Computed values

We ran DFT-LDA on the neutral point defect Vac_{Ca} in BaCa2P2 (space group P-3m1) (supercell size: 45 atoms) and found that its total spin magnetic moment of the cell is 2 Bohr magnetons and its maximum local spin moment is 0.155 Bohr magnetons.

We ran HSE06 hybrid DFT on the neutral point defect Vac_{H} (site 2 of 2) in HfSeH2 (space group R3m) (supercell size: 32 atoms) (remark: doubtful) and found that its total spin magnetic moment of the cell is 0.500 Bohr magnetons and its maximum local spin moment is 0.084 Bohr magnetons.

When a neutral U vacancy in U2O2Te (space group I4/mmm) (25-atom cell) is calculated with HSE12s, the total spin magnetic moment of the cell is 24 Bohr magnetons and the maximum local spin moment is 2.028 Bohr magnetons.

We ran DFT (PBEsol) on Pt substituting for Ru in Ba2LaRuO6 (space group R-3) (1 in 4) (remark: not the ground state) and found that its total spin magnetic moment of the cell is 8 Bohr magnetons and its maximum local spin moment is 1.486 Bohr magnetons.

We ran DFT (PBEsol) on the point defect Sn_{Sb} in a sheet of BiSbSeTe2 (1 out of 7) and found that its total spin magnetic moment of the cell is 0.966 Bohr magnetons and its maximum local spin moment is 0.143 Bohr magnetons.

We ran r2SCAN meta-GGA on the point defect In_{Sn} in Ba3HfSn2O9 (space group P-3m1) (1 out of 6) (remark: doubtful) and found that its total spin magnetic moment of the cell is 1 Bohr magnetons.

We ran DFT (PBEsol) on vanadium at the Ge position (6-fold site) in post-titanite CaGe2O5 (1 out of 8) and found that its total spin magnetic moment of the cell is 1 Bohr magnetons and its maximum local spin moment is 0.794 Bohr magnetons.

We ran r2SCAN+D3(BJ)-ATM on a neutral Zr-on-Lu antisite (site 1 of 2) in Lu4Zr3O12 (space group P-1) (38-atom cell) and found that its total spin magnetic moment of the cell is 1 Bohr magnetons and its maximum local spin moment is 0.263 Bohr magnetons.

We ran AM05 on the point defect Pb_{Sc} in zircon scandium vanadate (dopant: Pb, 12.5%) and found that its total spin magnetic moment of the cell is 1 Bohr magnetons and its maximum local spin moment is 0.258 Bohr magnetons.

When the point defect Br_{O} (4-fold site) in Zr3GeO8 (space group Fmm2) (1 out of 16) is calculated with DFT (PBEsol), the total spin magnetic moment of the cell is 0.999 Bohr magnetons and the maximum local spin moment is 0.268 Bohr magnetons.

When the point defect Nb_{Mo} in Chevrel phase CeMo6S8 (1 out of 12) is calculated with HSE06 hybrid DFT (remark: doubtful: the moment doesn't fit the electron count, so bands are partly filled on this k-mesh), the total spin magnetic moment of the cell is 1.5 Bohr magnetons and the maximum local spin moment is 0.975 Bohr magnetons.

When a neutral S vacancy in RbLaS2 (space group R-3m) (28-atom cell) is calculated with DFT-LDA (remark: doubtful: the moment doesn't fit the electron count, so bands are partly filled on this k-mesh), the total spin magnetic moment of the cell is 0.750 Bohr magnetons and the maximum local spin moment is 0.042 Bohr magnetons.

We ran r2SCAN meta-GGA on the point defect In_{Mo} (site 1 of 2) in Mo2VSnS8 (space group P3m1) (1 out of 6) (remark: doubtful) and found that its total spin magnetic moment of the cell is 3.059 Bohr magnetons.

When the point defect Ag_{Zn} in B3 zinc(II) oxide (1 out of 16) is calculated with r2SCAN meta-GGA, the total spin magnetic moment of the cell is 1 Bohr magnetons and the maximum local spin moment is 0.239 Bohr magnetons.

When the neutral point defect Vac_{Al} (site 3 of 4) in In4Al4PAs7 (space group R3m) (supercell size: 48 atoms) is calculated with r2SCAN meta-GGA (remark: doubtful: the moment doesn't fit the electron count, so bands are partly filled on this k-mesh), the total spin magnetic moment of the cell is 0.875 Bohr magnetons and the maximum local spin moment is 0.075 Bohr magnetons.

When a neutral I vacancy (site 2 of 2) in I (space group P2/c) (32-atom cell) is calculated with r2SCAN+D3(BJ), the total spin magnetic moment of the cell is 1 Bohr magnetons and the maximum local spin moment is 0.134 Bohr magnetons.

We ran rVV10 on Fe substituting for Ga (site 1 of 6) in Ga6TeSe5 (space group P3m1) (1 in 18) (remark: doubtful: the moment doesn't fit the electron count, so bands are partly filled on this k-mesh) and found that its total spin magnetic moment of the cell is 4.153 Bohr magnetons and its maximum local spin moment is 3.199 Bohr magnetons.

When the point defect Sb_{Ti} in TiGe3O8 (space group Pmmm) (1 out of 4) is calculated with DFT-LDA, the total spin magnetic moment of the cell is 0.926 Bohr magnetons and the maximum local spin moment is 0.422 Bohr magnetons.

We ran DFT-LDA on Ta substituting for Zr in Rb2ZrCl4Br2 (space group I4/m) (1 in 4) and found that its total spin magnetic moment of the cell is 1 Bohr magnetons and its maximum local spin moment is 0.627 Bohr magnetons.

When the point defect Pb_{In} (site 4 of 8) in In4TeSe2S (space group Pm) (1 out of 16) is calculated with DFT-LDA (remark: doubtful: the moment doesn't fit the electron count, so bands are partly filled on this k-mesh), the total spin magnetic moment of the cell is 0.630 Bohr magnetons and the maximum local spin moment is 0.082 Bohr magnetons.

When the point defect Sn_{Cr} (site 1 of 2) in CaCr2HfO6 (space group R3) (1 out of 8) is calculated with r2SCAN meta-GGA, the total spin magnetic moment of the cell is 4 Bohr magnetons and the maximum local spin moment is 2.741 Bohr magnetons.

When the neutral point defect Vac_{Ir} (site 2 of 7) in Fe3Ir13 (space group Amm2) (supercell size: 32 atoms) is calculated with HSE06 hybrid DFT (remark: doubtful), the total spin magnetic moment of the cell is 21.06 Bohr magnetons.

When the point defect Ge_{Al} (site 1 of 2) in Ga3Al2BAs6 (space group P3m1) (1 out of 6) is calculated with r2SCAN meta-GGA (remark: doubtful), the total spin magnetic moment of the cell is 0.376 Bohr magnetons and the maximum local spin moment is 0.059 Bohr magnetons.

We ran r2SCAN meta-GGA on W substituting for V (9-fold site) in MgV4O10 (space group Amm2) (1 in 12) and found that its total spin magnetic moment of the cell is 7 Bohr magnetons and its maximum local spin moment is 0.785 Bohr magnetons.

When the point defect O_{Cl} (3-fold site) in Na2Mn3Cl8 (space group R-3m) (1 out of 16) is calculated with LDA+U, the total spin magnetic moment of the cell is 29 Bohr magnetons and the maximum local spin moment is 4.563 Bohr magnetons.

When the point defect Zr_{Cu} in 3R-copper gallium oxide (dopant: Zr, 25%) is calculated with r2SCAN meta-GGA (remark: doubtful: the moment doesn't fit the electron count, so bands are partly filled on this k-mesh), the total spin magnetic moment of the cell is 1.145 Bohr magnetons and the maximum local spin moment is 0.331 Bohr magnetons.

When the point defect Ir_{Pb} in beta-lead monoxide (space group Pbcm) (1 out of 16) is calculated with DFT (PBEsol), the total spin magnetic moment of the cell is 1 Bohr magnetons and the maximum local spin moment is 0.752 Bohr magnetons.

When the point defect Rb_{Cs} in CsK2CoO2 (space group I4/mmm) (1 out of 5) is calculated with r2SCAN+rVV10, the total spin magnetic moment of the cell is 10 Bohr magnetons and the maximum local spin moment is 1.753 Bohr magnetons.

We ran DFT-LDA on the point defect Se_{I} in a sheet of CaTlTeI (1 out of 9) and found that its total spin magnetic moment of the cell is 1 Bohr magnetons and its maximum local spin moment is 0.571 Bohr magnetons.

When vanadium at the Gd position (site 2 of 2) in cubic gadolinia (1 out of 16) is calculated with r2SCAN meta-GGA, the total spin magnetic moment of the cell is 107 Bohr magnetons and the maximum local spin moment is 6.853 Bohr magnetons.

We ran MS0 on the neutral point defect Vac_{Re} in double perovskite LiLa2ReO6 (supercell size: 40 atoms) and found that its total spin magnetic moment of the cell is 1 Bohr magnetons and its maximum local spin moment is 0.304 Bohr magnetons.

We ran PBEsol+D3(BJ) on the point defect Bi_{Pb} (site 1 of 2) in Mg2Pb3S5 (space group C2/m) (1 out of 12) (remark: doubtful) and found that its total spin magnetic moment of the cell is 0.363 Bohr magnetons and its maximum local spin moment is 0.043 Bohr magnetons.